First-principles data

## KCePdSe3 [P21/m]
r²SCAN+rVV10 results
free-carrier plasma energy without interband screening: 1.36 eV
minimum unscreened plasma energy over polarizations: 0.18 eV
energy of the lowest-lying plasmon: 12.59 eV
interband transition threshold: 0.31 eV
α$_{s}$ (opaque sample): 73 %
light transmittance τ$_{v}$ of a 10 nm layer: 57 %

## Ba$_{2}$Pt$_{4}$Zn$_{3}$Ga [#115]
r2SCAN results
free-carrier plasma energy without interband screening: 4.09 eV
minimum unscreened plasma energy over polarizations: 2.65 eV
energy of the lowest-lying plasmon: 11.28 eV
−ε′/ε″ (633 nm): 0.55
α$_{s}$ (opaque sample): 39 %
light transmittance τ$_{v}$ of a 10 nm layer: 35 %

## Ru$_{2}$GaAs [#123]
r2SCAN results
free-carrier plasma energy without interband screening: 6.30 eV
minimum unscreened plasma energy over polarizations: 5.36 eV
energy of the lowest-lying plasmon: 22.29 eV
α$_{s}$ (opaque sample): 44 %
light transmittance τ$_{v}$ of a 10 nm layer: 20 %
hyperbolic window width: 0.00 eV

## Ag$_{5}$SnSe$_{6}$ [#12]
r2SCAN results
free-carrier plasma energy without interband screening: 2.62 eV
minimum unscreened plasma energy over polarizations: 2.36 eV
energy of the lowest-lying plasmon: 15.49 eV
−ε′/ε″ (633 nm): 0.12
α$_{s}$ (opaque sample): 51 %
light transmittance τ$_{v}$ of a 10 nm layer: 61 %

## Ti$_{3}$Fe$_{2}$Be [#123]
r2SCAN results
free-carrier plasma energy without interband screening: 2.09 eV
energy of the lowest-lying plasmon: 16.64 eV
α$_{s}$ (opaque sample): 43 %
light transmittance τ$_{v}$ of a 10 nm layer: 13 %
hyperbolic window width: 0.00 eV
average interband ε₂ between 800 and 2500 nm: 29

## CaScGe$_{2}$ [#38]
r2SCAN results
free-carrier plasma energy without interband screening: 3.32 eV
minimum unscreened plasma energy over polarizations: 1.71 eV
energy of the lowest-lying plasmon: 14.49 eV
α$_{s}$ (opaque sample): 54 %
light transmittance τ$_{v}$ of a 10 nm layer: 31 %
hyperbolic window width: 0.00 eV

## NbPt2Zn [P4/mmm]
r2SCAN results
free-carrier plasma energy without interband screening: 5.70 eV
energy of the lowest-lying plasmon: 12.53 eV
−ε′/ε″ (633 nm): 0.04
α$_{s}$ (opaque sample): 39 %
light transmittance τ$_{v}$ of a 10 nm layer: 19 %
hyperbolic window width: 0.00 eV

## Ti$_{3}$RhPdIn$_{3}$ [#174]
r2SCAN results
free-carrier plasma energy without interband screening: 2.96 eV
minimum unscreened plasma energy over polarizations: 2.14 eV
energy of the lowest-lying plasmon: 13.11 eV
−ε′/ε″ (633 nm): 0.02
α$_{s}$ (opaque sample): 42 %
light transmittance τ$_{v}$ of a 10 nm layer: 22 %

## Mg$_{2}$MoIr$_{5}$B$_{2}$ [#127]
r2SCAN results
free-carrier plasma energy without interband screening: 3.75 eV
minimum unscreened plasma energy over polarizations: 2.92 eV
energy of the lowest-lying plasmon: 17.10 eV
α$_{s}$ (opaque sample): 47 %
light transmittance τ$_{v}$ of a 10 nm layer: 22 %
hyperbolic window width: 0.15 eV

## EuAuIn [Pnma]
r2SCAN results
free-carrier plasma energy without interband screening: 2.34 eV
minimum unscreened plasma energy over polarizations: 2.18 eV
energy of the lowest-lying plasmon: 12.06 eV
−ε′/ε″ (633 nm): 0.27
α$_{s}$ (opaque sample): 40 %
light transmittance τ$_{v}$ of a 10 nm layer: 29 %

## Pt$_{3}$Cu$_{8}$ [#12]
r2SCAN results
free-carrier plasma energy without interband screening: 5.51 eV
minimum unscreened plasma energy over polarizations: 5.00 eV
−ε′/ε″ (633 nm): 0.53
α$_{s}$ (opaque sample): 32 %
light transmittance τ$_{v}$ of a 10 nm layer: 26 %
hyperbolic window width: 0.00 eV

## Pd$_{8}$Bi$_{2}$S [#71]
r2SCAN results
free-carrier plasma energy without interband screening: 3.39 eV
minimum unscreened plasma energy over polarizations: 2.46 eV
−ε′/ε″ (633 nm): 0.25
α$_{s}$ (opaque sample): 41 %
light transmittance τ$_{v}$ of a 10 nm layer: 26 %
hyperbolic window width: 0.00 eV

## FeRuPtAl [F-43m]
r2SCAN results
free-carrier plasma energy without interband screening: 4.33 eV
energy of the lowest-lying plasmon: 19.67 eV
α$_{s}$ (opaque sample): 47 %
light transmittance τ$_{v}$ of a 10 nm layer: 17 %
average interband ε₂ between 800 and 2500 nm: 17

## NbVWMo [#216]
r2SCAN results
free-carrier plasma energy without interband screening: 7.43 eV
energy of the lowest-lying plasmon: 11.12 eV
α$_{s}$ (opaque sample): 34 %
light transmittance τ$_{v}$ of a 10 nm layer: 16 %
average interband ε₂ between 800 and 2500 nm: 35

## Ca$_{4}$IrIn [#15]
r2SCAN results
free-carrier plasma energy without interband screening: 2.28 eV
minimum unscreened plasma energy over polarizations: 2.10 eV
energy of the lowest-lying plasmon: 10.54 eV
−ε′/ε″ (633 nm): 0.64
α$_{s}$ (opaque sample): 42 %
light transmittance τ$_{v}$ of a 10 nm layer: 42 %

## V$_{4}$WMo [#216]
r2SCAN results
free-carrier plasma energy without interband screening: 4.43 eV
energy of the lowest-lying plasmon: 21.69 eV
α$_{s}$ (opaque sample): 39 %
light transmittance τ$_{v}$ of a 10 nm layer: 10 %
average interband ε₂ between 800 and 2500 nm: 40

## Hf$_{2}$InAl [#123]
r2SCAN results
free-carrier plasma energy without interband screening: 4.92 eV
minimum unscreened plasma energy over polarizations: 2.88 eV
energy of the lowest-lying plasmon: 16.13 eV
α$_{s}$ (opaque sample): 43 %
light transmittance τ$_{v}$ of a 10 nm layer: 28 %
hyperbolic window width: 0.00 eV

## MgHfNb$_{2}$N$_{4}$ [#10]
r2SCAN results
free-carrier plasma energy without interband screening: 5.61 eV
minimum unscreened plasma energy over polarizations: 3.59 eV
energy of the lowest-lying plasmon: 2.49 eV
width of the transparency window above the plasmon: 0.00 eV
−ε′/ε″ (633 nm): 0.35
α$_{s}$ (opaque sample): 37 %

## Ti$_{5}$RuIr$_{4}$ [#123]
r2SCAN results
free-carrier plasma energy without interband screening: 5.36 eV
minimum unscreened plasma energy over polarizations: 3.88 eV
energy of the lowest-lying plasmon: 11.51 eV
α$_{s}$ (opaque sample): 43 %
light transmittance τ$_{v}$ of a 10 nm layer: 20 %
hyperbolic window width: 0.00 eV

## Mo$_{2}$Fe [#140]
r2SCAN results
free-carrier plasma energy without interband screening: 3.11 eV
minimum unscreened plasma energy over polarizations: 2.99 eV
energy of the lowest-lying plasmon: 11.37 eV
α$_{s}$ (opaque sample): 36 %
light transmittance τ$_{v}$ of a 10 nm layer: 12 %
hyperbolic window width: 0.00 eV

## SnTa$_{3}$Se$_{6}$ [#193]
r2SCAN results
free-carrier plasma energy without interband screening: 2.18 eV
minimum unscreened plasma energy over polarizations: 0.87 eV
energy of the lowest-lying plasmon: 0.76 eV
width of the transparency window above the plasmon: 0.45 eV
α$_{s}$ (opaque sample): 65 %
light transmittance τ$_{v}$ of a 10 nm layer: 44 %

## Pd3Au2Ge [Cmmm]
r2SCAN results
free-carrier plasma energy without interband screening: 5.21 eV
minimum unscreened plasma energy over polarizations: 4.71 eV
−ε′/ε″ (633 nm): 0.41
α$_{s}$ (opaque sample): 35 %
light transmittance τ$_{v}$ of a 10 nm layer: 31 %
hyperbolic window width: 0.00 eV

## Y$_{6}$CuSe$_{5}$ [#12]
r2SCAN results
free-carrier plasma energy without interband screening: 2.40 eV
minimum unscreened plasma energy over polarizations: 2.31 eV
energy of the lowest-lying plasmon: 16.24 eV
−ε′/ε″ (633 nm): 0.15
α$_{s}$ (opaque sample): 56 %
light transmittance τ$_{v}$ of a 10 nm layer: 58 %

## Pt$_{3}$GaSi$_{2}$ [#11]
r2SCAN results
free-carrier plasma energy without interband screening: 4.05 eV
minimum unscreened plasma energy over polarizations: 3.40 eV
energy of the lowest-lying plasmon: 19.36 eV
α$_{s}$ (opaque sample): 43 %
light transmittance τ$_{v}$ of a 10 nm layer: 26 %
hyperbolic window width: 0.00 eV